First-principles data

Compound & Space group & Functional & W–neighbour distance averaged over the 7 closest atoms [Å] \\
\hline
triclinic Hf$_3$WO$_8$ & P1, No. 1 & GGA-PBE & 2.107 \\